Compound & Space group & Functional & Remark & ΔE$_f$ [eV atom⁻¹] \\
\hline
TiAgZnGa & P4mm & r2SCAN & - & -0.20 \\
BiSbTe$_2$Br$_2$ & Pm & rVV10 & - & -0.57 \\
CdHg$_2$Zn$_2$Te$_5$ & R3m & LDA & - & -0.17 \\
InCu$_2$Bi & Pmmn & HSE06 & - & 0.03 \\
SrMg$_2$Si$_2$O$_7$ & Imm2 & MACE-MPA-0 (machine-learned potential) & - & -2.87 \\
Ag5Cu4 & I4/mmm & r2SCAN & - & 0.12 \\
La$_2$Ni$_2$O$_3$N & Fmmm & GAM & doubtful: it includes the strain energy of another functional's geometry & -1.36 \\
SrAl$_2$Te$_4$ & I422 & BEEF-vdW & - & -0.85 \\
ordered TaTe$_{1.25}$Se$_{0.75}$ & Cm & LDA & doubtful: it includes the strain energy of another functional's geometry & -0.44 \\
Cs$_2$PdBr$_4$ & I4/mmm & AM05 & - & -1.26 \\
ordered InAs$_{0.2}$Sb$_{0.8}$ & R3m & r2SCAN & - & -0.26 \\
Hf$_3$ZrMo$_6$Cr$_2$ & R3m & BEEF-vdW & - & -0.12 \\
Ti$_2$Ir & I4/mcm & AM05 & - & -0.53 \\
ScIr$_2$AgB$_2$ & Cmmm & r2SCAN & - & -0.29 \\
CoPt$_2$Cu & P4/mmm & r2SCAN & - & -0.18 \\
Ni$_3$InC & Pm-3m & HSE06 & - & -0.09 \\
In4Sb3Se & I-42m & SevenNet-0 (machine-learned potential) & - & -0.20 \\
AgAuZnSiSe$_4$ & I-4 & MS2 & doubtful: it includes the strain energy of another functional's geometry & -0.20 \\
SnGe2Si5 & I-42m & PET-OMAD-S (machine-learned potential) & - & 0.05 \\
MnCo5Ni2 & I4/mmm & r2SCAN+rVV10 & - & -0.06 \\
MoNiAl & Imma & SOGGA & - & -0.35 \\
TiAg$_2$Ga & P6$_3$/mmc & PBEsol & - & 0.01 \\
MoSeTe & Pm & r2SCAN+D3(BJ) & - & -0.51 \\
Ti$_4$GaSi & I422 & r2SCAN & - & -0.54 \\
In4N3Sb & R3m & PBEsol & - & 0.12 \\
NiIn2 & I4/mcm & r2SCAN & - & -0.14 \\
Cu2GaAl & C2/m & PBEsol+D3 & doubtful: it includes the strain energy of another functional's geometry & -0.12 \\
Sr3Ca2Bi2O2 & P-4m2 & r2SCAN+D3(BJ) & doubtful: it includes the strain energy of another functional's geometry & -1.99 \\
Be$_2$TeO & Cmmm & PBEsol & - & -1.16 \\
CaAg$_2$SiS$_3$Se & P1 & PBEsol & - & -0.79 \\
NaLuTe$_2$ & R-3m & r2SCAN & - & -1.51 \\
ordered Mg$_{0.5}$Cd$_{0.5}$Sc & Fm-3m & TPSS & - & -0.17 \\